Calculated properties

Fe5AlSb2 in #139 by DFT (r2SCAN) → theoretical energy gap 0.00 eV
AuVO4 in #85 by DFT (r2SCAN) → formation enthalpy -1.48 eV/atom
NaWO2N in #19 by HSE06+D3 → theoretical energy gap 1.93 eV
hR24-WB3 in R-3m, (01-12) surface by DFT (r2SCAN) → workfunction 5.40 eV
LiMg2CoAs2 in #115 by r2SCAN+rVV10 (remark: the magnetic order is undecided) → net spin moment 0.33 μB per atom
PtCu2Ag5 in #123, (111) facet by DFT (r2SCAN) → workfunction 4.48 eV
Li3CuMgBeAl4Se2S8 in P1 by hybrid DFT (HSE06) → theoretical minimum direct energy gap 4.11 eV, theoretical Eg^SOC 4.10 eV
AgTcO3 in #216 by DFT (r2SCAN) → highest magnetic moment on any atom 1.10 Bohr magnetons, net magnetization 0.00 T, magnitude of the spin polarization at the Fermi level 0.00 %, ferromagnetic stabilization energy relative to the lowest competing magnetic order -8.9 meV per magnetic atom
CsVF6 in #148 by hybrid DFT (HSE06) → theoretical minimum direct energy gap 5.23 eV
(H3O)NH4Ge2I6 in #146 by r2SCAN+rVV10 → formation enthalpy -0.46 eV/atom
NiCuZn2 in #225 by DFT (r2SCAN) → atomic volume 12.0 Å³ per atom
Yb2CrO6 in #15 by DFT-PBEsol → f-electron excitation energy to the unoccupied bands in the Hubbard-I approximation 7.1 eV